LiTlNpS3 [Cmcm] by r²SCAN shifted to the HSE06 gap => n_a(589 nm) 2.77, refractive index n_b at 589 nm 2.47, refractive index at 589 nm for light polarized along c 2.60
NaTlCa2Cl8 [P2/m] by r²SCAN+rVV10 shifted to the HSE06 gap => RI at 589 nm (29° from the c axis) 1.80, refractive index at 589 nm for light polarized at 29° to a 1.84, refractive index n_b at 589 nm 1.86
CaVO2 [R-3m] by r²SCAN+U shifted to the HSE06 gap => ordinary refractive index at 589 nm 2.18, refractive index at 589 nm for light polarized along c 2.27
RbMg4AsP2 [P4/mmm] by r²SCAN+rVV10 shifted to the HSE06 gap => ordinary refractive index at 589 nm 2.82, refractive index at 589 nm for light polarized along c 2.77
Na2Sb5O3(SCN)2F9 [P-1] by r²SCAN+rVV10 shifted to the HSE06 gap => RI at 589 nm (27° from the c axis) 1.84, refractive index at 589 nm for light polarized at 47° to a 2.03, refractive index at 589 nm for light polarized at 37° to b 2.11
CsNaSeO4 [P63] by r²SCAN shifted to the HSE06 gap => ordinary refractive index at 589 nm 1.57, refractive index at 589 nm for light polarized along c 1.56
K3BSe3 [C2/c] by r²SCAN+rVV10 shifted to the HSE06 gap => refractive index at 589 nm for light polarized nearly perpendicular to the ab plane 1.84, refractive index n_b at 589 nm 2.09, refractive index at 589 nm for light polarized at 3° to a 2.11
K2BaSnTe4 [I-42m] by r²SCAN+rVV10 shifted to the HSE06 gap => ordinary refractive index at 589 nm 2.98, refractive index at 589 nm for light polarized along c 3.01
Ga2TeSe2 [Cc] by r²SCAN+rVV10 shifted to the HSE06 gap => refractive index n_b at 589 nm 2.98, refractive index at 589 nm for light polarized at 21° to a 3.00, RI at 589 nm (10° from the c axis) 3.11
MgMn3TiO8 [Cm] by r²SCAN+U shifted to the HSE06 gap => refractive index (589 nm, nearly ⊥ bc plane) 2.16, refractive index n_b at 589 nm 2.30, RI at 589 nm (7° from the c axis) 2.37
NaInSn2F8 [P2/m] by r²SCAN+rVV10 shifted to the HSE06 gap => refractive index at 589 nm for light polarized at 3° to a 1.70, refractive index n_b at 589 nm 1.75, refractive index at 589 nm for light polarized nearly perpendicular to the ab plane 1.78
Rb2NbSe2S [C2/m] by r²SCAN+rVV10 shifted to the HSE06 gap => refractive index n_b at 589 nm 2.14, refractive index at 589 nm for light polarized at 4° to a 2.39, refractive index at 589 nm for light polarized nearly perpendicular to the ab plane 2.49
NaTiVCl6 [C2/c] by r²SCAN+U shifted to the HSE06 gap => RI at 589 nm (7° from the c axis) 1.83, refractive index (589 nm, nearly ⊥ bc plane) 1.96, refractive index n_b at 589 nm 2.11
KCeGaS4 [P21/m] by r²SCAN+rVV10 shifted to the HSE06 gap => refractive index n_b at 589 nm 2.85, RI at 589 nm (4° from the c axis) 2.81, refractive index (589 nm, nearly ⊥ bc plane) 3.22
CuAl2(P2O7)2 [P21/c] by r²SCAN shifted to the HSE06 gap => refractive index n_b at 589 nm 1.57, refractive index (589 nm, nearly ⊥ bc plane) 1.58, RI at 589 nm (5° from the c axis) 1.62
FrCmCl4 [P-1] by r²SCAN+rVV10 shifted to the HSE06 gap => refractive index at 589 nm for light polarized at 30° to b 1.75, refractive index at 589 nm for light polarized at 40° to a 1.77, refractive index at 589 nm for light polarized nearly perpendicular to the ab plane 1.78
NaCaAlSi2O7 [Cmm2] by r²SCAN shifted to the HSE06 gap => n_a(589 nm) 1.60, refractive index n_b at 589 nm 1.61, refractive index at 589 nm for light polarized along c 1.62; vs expt.: NaCaAlSi2O7 (sodium melilite, P-421m): refractive index 1.58 (at 589 nm, in the basal plane), refractive index 1.575 (at 589 nm, along c)
thortveitite-type Sc2Ge2O7 [C2/m] by r²SCAN shifted to the HSE06 gap => refractive index at 589 nm for light polarized along c 1.82, refractive index n_b at 589 nm 1.85, refractive index n at 589 nm for polarisation normal to (100) 1.87; vs expt.: refractive index 1.847
Na3O(OH) [Ima2] by r²SCAN shifted to the HSE06 gap => n_a(589 nm) 1.62, refractive index n_b at 589 nm 1.66, refractive index at 589 nm for light polarized along c 1.66
C20H24CoN14O4 [P-1] by r²SCAN+rVV10 shifted to the HSE06 gap => refractive index at 589 nm for light polarized at 31° to b 1.55, refractive index at 589 nm for light polarized at 37° to a 1.71, RI at 589 nm (13° from the c axis) 1.80
LiBe2AlTe4 [I-42m] by r²SCAN shifted to the HSE06 gap + SOC => ordinary refractive index at 589 nm 2.71, refractive index at 589 nm for light polarized along c 2.74
Mg9Si5 [R-3] by r²SCAN shifted to the HSE06 gap => ordinary refractive index at 589 nm 5.29, refractive index at 589 nm for light polarized along c 6.45
Mn3F8 [Cc] by r²SCAN+U+rVV10 shifted to the HSE06 gap => RI at 589 nm (21° from the c axis) 1.49, refractive index n_b at 589 nm 1.65, refractive index at 589 nm for light polarized at 22° to a 1.68
Lu3AgO6 [P-1] by r²SCAN shifted to the HSE06 gap => refractive index at 589 nm for light polarized at 34° to a 2.05, RI at 589 nm (25° from the c axis) 2.69, refractive index at 589 nm for light polarized at 17° to b 2.76
VB2O4 [C2/c] by r²SCAN+U shifted to the HSE06 gap => refractive index n at 589 nm for polarisation normal to (100) 1.81, refractive index n_b at 589 nm 1.86, refractive index at 589 nm for light polarized along c 1.91
RaMoO4 [I41/a] by r²SCAN shifted to the HSE06 gap => ordinary refractive index at 589 nm 1.97, refractive index at 589 nm for light polarized along c 1.94
Tl2BeSnTe4 [I-42m] by r²SCAN+rVV10 shifted to the HSE06 gap => ordinary refractive index at 589 nm 3.87, refractive index at 589 nm for light polarized along c 5.00
C6H16F2N2O6SU [P-1] by r²SCAN+rVV10 shifted to the HSE06 gap => refractive index at 589 nm for light polarized at 38° to a 1.60, refractive index at 589 nm for light polarized at 23° to b 1.61, RI at 589 nm (24° from the c axis) 1.67
K2SnTe3 [Cmce] by r²SCAN+rVV10 shifted to the HSE06 gap => n_a(589 nm) 3.86, refractive index n_b at 589 nm 3.61, refractive index at 589 nm for light polarized along c 3.64
alpha-gallium monotelluride by r²SCAN+rVV10 shifted to the HSE06 gap => refractive index n_b at 589 nm 3.44, RI at 589 nm (3° from the c axis) 3.44, refractive index (589 nm, nearly ⊥ bc plane) 3.58
Lu2ZrO5 [Cmcm] by r²SCAN shifted to the HSE06 gap => n_a(589 nm) 1.89, refractive index n_b at 589 nm 1.93, refractive index at 589 nm for light polarized along c 1.93
LiFe(SO4)(OH) [P21/c] by r²SCAN+U shifted to the HSE06 gap => refractive index at 589 nm for light polarized along c 1.68, refractive index n_b at 589 nm 1.69, refractive index n at 589 nm for polarisation normal to (100) 1.69